Calculated properties

According to r²SCAN+rVV10, VSn$_7$Hg$_8$Ag$_{16}$Se$_8$S$_{24}$ (space group Cm) has a ΔH$_f$ of -0.30 eV atom⁻¹.